Calculated properties

We ran LDA on AuAlS<sub>2</sub> (P2/c) and found that its electron effective mass is 0.26 mₑ.

We ran MS1 on Li<sub>2</sub>AlGaSe<sub>4</sub> (Pc) and found that its electron effective mass is 0.35 mₑ.

We ran r²SCAN+D3(BJ) on a sheet of Hf3Pt2Se10 (C2/m) (2 layers) and found that its electron effective mass is 0.69 mₑ.

When a 2D sheet of Ga<sub>2</sub>TeS (C2/m) (2L) is calculated with rVV10, the electron effective mass is 0.16 mₑ.

When a 2D sheet of HfS<sub>2</sub> (hafnium disulfide) (R-3m) (1-layer) is calculated with LDA, the electron effective mass is 0.41 mₑ.

We ran PBEsol on In6P5As (C2) and found that its electron effective mass is 0.03 mₑ.

We ran vdW-DF-C09 on CsRbC<sub>2</sub>O<sub>2</sub> (Cmcm) and found that its electron effective mass is 0.57 mₑ.

We ran rVV10 on ScOBr (scandium oxybromide) (Pmmn) (remark: doubtful) and found that its electron effective mass is 1.65 mₑ.

We ran SCAN+rVV10 on WMoS3Se (C2/m) and found that its electron effective mass is 0.55 mₑ.

When Ga<sub>2</sub>AlB<sub>2</sub>P<sub>5</sub> (Cm) is calculated with MS1, the electron effective mass is 0.35 mₑ.

When FrLi<sub>2</sub>As (Pmmn) is calculated with TM, the electron effective mass is 0.17 mₑ.

When Sr<sub>3</sub>As<sub>2</sub> (strontium arsenide) (Immm) is calculated with HISS, the electron effective mass is 0.22 mₑ.

When Ga2SeS (Pm) is calculated with rVV10, the electron effective mass is 0.12 mₑ.

When YSiO (R-3m) is calculated with PBEsol (remark: doubtful), the electron effective mass is 0.72 mₑ.

We ran r2SCAN on Cu<sub>4</sub>Si<sub>2</sub>Te<sub>5</sub>Se (P1) and found that its electron effective mass is 0.09 mₑ.

We ran r2SCAN on Pb<sub>3</sub>S<sub>2</sub>Se (P2<sub>1</sub>/m) (remark: doubtful) and found that its electron effective mass is 0.16 mₑ.

When Cs<sub>2</sub>MgSnTe<sub>4</sub> (I-42m) is calculated with PBEsol+D3(BJ), the electron effective mass is 0.50 mₑ.

We ran GLLB-SC on Tl4ZnHgSn2S8 (P2) and found that its electron effective mass is 0.92 mₑ.

When CsAg<sub>2</sub>Cl<sub>3</sub> (Cmcm) is calculated with PBEsol, the electron effective mass is 0.43 mₑ.

When LuBiO<sub>4</sub> (P2<sub>1</sub>/c) is calculated with PBEsol, the electron effective mass is 0.25 mₑ.

We ran SCAN+rVV10 on CsCNSe (Pnma) and found that its electron effective mass is 0.55 mₑ.

When La1 O6 Sb1 Sn1 (No. 149) is calculated with vdW-DF3-opt2, the electron effective mass is 0.45 mₑ.

When LiBaBiI<sub>3</sub>Cl<sub>3</sub> (P1) is calculated with PBEsol (remark: doubtful), the electron effective mass is 0.52 mₑ.

We ran mBEEF on Na<sub>2</sub>CdGeO<sub>4</sub> (I-4) and found that its electron effective mass is 0.39 mₑ.